Co2PdPtFe8 (C2/m) by MACE-MPA-0 (machine-learned potential) → shear modulus (Hill average) 67.73 GPa, Young's modulus (Hill average) 182.2 GPa, Poisson's ratio (Hill average) 0.345, longitudinal speed of sound in a polycrystal 5.481 km/s, transverse speed of sound in a polycrystal 2.668 km/s, elastic Debye temperature 383.5 K
Co3AuNi4 (Cm) by PET-OMat-S (machine-learned potential) → shear modulus (Hill average) 78.76 GPa, Young's modulus (Hill average) 206.4 GPa, Poisson's ratio (Hill average) 0.310, longitudinal speed of sound in a polycrystal 5.176 km/s, transverse speed of sound in a polycrystal 2.715 km/s, elastic Debye temperature 396.9 K
PtCuZn4 (C2/m) by PET-OMAD-S (machine-learned potential) → shear modulus (Hill average) 35.57 GPa, Young's modulus (Hill average) 97.96 GPa, Poisson's ratio (Hill average) 0.377, longitudinal speed of sound in a polycrystal 4.087 km/s, transverse speed of sound in a polycrystal 1.816 km/s, elastic Debye temperature 257.2 K
HfPtO4 (#65) by SevenNet-l3i5 (machine-learned potential) → shear modulus (Hill average) 85.36 GPa, Young's modulus (Hill average) 227.8 GPa, Poisson's ratio (Hill average) 0.334, longitudinal speed of sound in a polycrystal 5.846 km/s, transverse speed of sound in a polycrystal 2.917 km/s, elastic Debye temperature 424.8 K
LiYTi2O6 (#146) by SevenNet-l3i5 (machine-learned potential) → shear modulus (Hill average) 33.58 GPa, Young's modulus (Hill average) 91.70 GPa, elastic constant C11 219.5 GPa, elastic constant C12 100.2 GPa, elastic constant C13 59.87 GPa, elastic constant C33 165.2 GPa
Ba2Ca2Ag4BiSb3 (Cm) by PET-MAD-S 1.6 (machine-learned potential) → shear modulus (Hill average) 25.88 GPa, Young's modulus (Hill average) 64.62 GPa, Poisson's ratio (Hill average) 0.249, longitudinal speed of sound in a polycrystal 3.446 km/s, transverse speed of sound in a polycrystal 1.992 km/s, elastic Debye temperature 214.6 K
IrSb (Fm-3m) by PET-MAD-S 1.6 (machine-learned potential) → shear modulus (Hill average) 33.86 GPa, Young's modulus (Hill average) 93.44 GPa, energy relative to the P63/mmc structure 456.1 meV/atom, Poisson's ratio (Hill average) 0.380, longitudinal speed of sound in a polycrystal 3.669 km/s, transverse speed of sound in a polycrystal 1.615 km/s
Hg2GePbP4 (#82) by SevenNet-0 (machine-learned potential) → shear modulus (Hill average) 15.18 GPa, Young's modulus (Hill average) 41.68 GPa, elastic constant C11 69.22 GPa, elastic constant C12 46.72 GPa, elastic constant C13 47.16 GPa, elastic constant C33 73.28 GPa
TaW2Re4 (I4mm) by PET-MAD-S 1.6 (machine-learned potential) → shear modulus (Hill average) 88.65 GPa, Young's modulus (Hill average) 236.9 GPa, elastic constant C11 331.8 GPa, elastic constant C12 199.5 GPa, elastic constant C13 201.3 GPa, elastic constant C33 305.5 GPa
Ti4ReCo (#65) by MACE-MPA-0 (machine-learned potential) → shear modulus (Hill average) 59.51 GPa, Young's modulus (Hill average) 158.3 GPa, Poisson's ratio (Hill average) 0.330, longitudinal speed of sound in a polycrystal 5.415 km/s, transverse speed of sound in a polycrystal 2.726 km/s, elastic Debye temperature 368.3 K
MoNi7 (#225) by SevenNet-0 (machine-learned potential) → shear modulus (Hill average) 64.27 GPa, Young's modulus (Hill average) 175.0 GPa, elastic constant C11 257.2 GPa, elastic constant C12 186.9 GPa, elastic constant C44 96.19 GPa, Poisson's ratio (Hill average) 0.361
IrGe2 (Fm-3m) by MACE-MPA-0 (machine-learned potential) → shear modulus (Hill average) 25.61 GPa, Young's modulus (Hill average) 72.69 GPa, elastic constant C11 176.7 GPa, elastic constant C12 136.5 GPa, elastic constant C44 30.14 GPa, Poisson's ratio (Hill average) 0.419